Simulation summary

Formula & Space group & Case & experiment & Theory & Remark & Result \\
\hline
NiCu$_3$ & P6$_3$/mmc, no. 194 & - & - & MS-PBEl & - & average volume per atom 11.1 Å^3/atom \\
Ag$_4$Nb & C2/m, no. 12 & - & - & HSE06 & doubtful: it includes the strain energy of another functional's geometry & enthalpy of formation 0.40 eV per atom \\
AlZn$_2$Au$_8$ & C2/m, no. 12 & biaxially strained by -3% in the (100) plane & - & HSE06 & - & mean density of states in a window of roughly ±0.4 eV centred on E$_F$ 0.233 states/eV per atom \\
rutile WO2 & P42/mnm & - & WO2 (P21/c): formation enthalpy = -589.9 kJ/mol (298 K) & rMS-RPBEl & - & enthalpy of formation -1.56 eV per atom \\
KIn3P2Te2 & P-4m2 & - & - & N12 & - & enthalpy of formation -0.31 eV per atom \\
Al7As3Sb4 & R3m & - & - & PBEsol & - & average volume per atom 26.5 Å^3/atom \\
PtCaGe$_2$ & R-3m, no. 166 & - & - & r2SCAN & - & mean density of states in a window of roughly ±0.2 eV centred on E$_F$ 0.288 states/eV per atom; average band velocity magnitude at E$_F$ 7.958 10⁵ m/s \\
potassium trifluoroargentate(II) (KAgF$_3$) & Pm-3m, no. 221 & - & - & SevenNet-0 (machine-learned potential) & - & enthalpy of formation -1.83 eV per atom \\
tetragonal bismuth oxide bromide & - & - & - & LAK & - & conduction-band effective mass 0.37 m0 \\
Al$_2$Ni$_3$Cr & Cmmm, no. 65 & parallel spin alignment & - & r2SCAN & - & net magnetic moment μ 0.69 Bohr magnetons per atom \\
m-Nb$_{12}$O$_{29}$ & - & biaxially strained by +1.6% in the (100) plane & - & LDA & - & calculated bandgap 0.00 eV \\
CuPtCo$_5$ & I4mm, no. 107 & - & - & EAM (force field) & - & arithmetic mean of the Voigt and Reuss shear moduli 55.65 GPa; E$_{Hill}$ 150.6 GPa; elastic constant C$_{11}$ 256.7 GPa; elastic constant C$_{12}$ 102.8 GPa; elastic constant C$_{13}$ 156.3 GPa; elastic constant C$_{33}$ 194.1 GPa \\
Ni$_4$PdPtFe$_2$ & P4/mmm, no. 123 & - & - & r2SCAN & - & average volume per atom 12.2 Å^3/atom \\
Mg$_6$Te$_5$Se & C2/m, no. 12 & under +2.4% shear between [001] and [010] & - & PBEsol & - & m$_h$* (harmonic average over directions) 0.304 m0; strain energy E$_s$ 1.518 meV atom⁻¹; τ 0.817 GPa \\
α-tungsten(VI) oxide & P4/nmm, no. 129 & under +6.75% shear between [100] and [001] & - & r2SCAN & doubtful & m$_h$* (harmonic average over directions) 1.616 m0 \\
C$_{26}$H$_{26}$Br$_2$N$_2$S$_3$ & P-1, no. 2 & - & - & TM & doubtful: it includes the strain energy of another functional's geometry & enthalpy of formation -0.06 eV per atom \\